* Au5 Cu6 Zn1 (Immm, no. 71), (001) slab, d_slab = 17.7 Å: vdW-DF2 (remark: doubtful: it includes the strain energy of another functional's geometry) surface energy γ 0.6 J/m2
* Co1 La1 N3 (P-1, no. 2), (100) slab, d_slab = 4.0 Å: DFT-r2SCAN surface energy γ 0.6 J/m2
* Mo3 Nb1 (Fm-3m, no. 225), (110) slab, d_slab = 6.7 Å: r²SCAN+D3(BJ)-ATM surface energy γ 3.3 J/m2
* Ba1 Ga4 (I4/mmm, no. 139), (100) slab, d_slab = 11.3 Å: DFT-PBEsol surface energy γ 0.8 J/m2
* Au2 I4 Rb1 Tl1 (I222, no. 23), (001) slab, d_slab = 13.0 Å: optB88-vdW (remark: doubtful: it includes the strain energy of another functional's geometry) surface energy γ 0.2 J/m2
* Ba4 O1 Zn1 (Cmcm, no. 63), (100) slab, d_slab = 10.2 Å: vdW-DF2 (remark: doubtful: it includes the strain energy of another functional's geometry) surface energy γ 0.5 J/m2
* LaYAg2 (Fm-3m), (110) surface, 10.4 Å film: DFT (LDA) (remark: doubtful: it includes the strain energy of another functional's geometry) surface energy γ 1.0 J/m2
* β-YF3-type gadolinium trifluoride, (010) slab, d_slab = 3.5 Å: DFT-r2SCAN surface energy γ 0.6 J/m2
* Co2 La6 Pd1 (P-31m, no. 162), (11-20) slab, d_slab = 13.9 Å: DFT-HSE06 (remark: doubtful: it includes the strain energy of another functional's geometry) surface energy γ 0.8 J/m2
* MgCdS2 (Pmc21), (010) surface, 14.1 Å film: DFT-HSE06 surface energy γ 0.4 J/m2
* Al1 Au1 Ca1 (P-62m, no. 189), (10-10) slab, d_slab = 6.2 Å: DFT-r2SCAN surface energy γ 0.9 J/m2
* Cu4 Sc1 Zr3 (P4/mmm, no. 123), (110) slab, d_slab = 6.8 Å: DFT-PBEsol surface energy γ 1.7 J/m2
* LaRhNiSnSb (P4/nmm), (100) surface, 4.4 Å film: r²SCAN+rVV10 (remark: doubtful: it includes the strain energy of another functional's geometry) surface energy γ 1.2 J/m2
* B1 Pt4 (R-3m, no. 166), (0001) slab, d_slab = 10.5 Å: DFT-PBEsol surface energy γ 1.5 J/m2
* Cd1 Mg1 S1 Se1 (Pmn21, no. 31), (100) slab, d_slab = 10.4 Å: rev-vdW-DF2 (remark: doubtful: it includes the strain energy of another functional's geometry) surface energy γ 0.5 J/m2
* Ge1 Hf2 N1 (P63/mmc, no. 194), (11-20) slab, d_slab = 4.8 Å: DFT-HSE06 (remark: doubtful: it includes the strain energy of another functional's geometry) surface energy γ 1.7 J/m2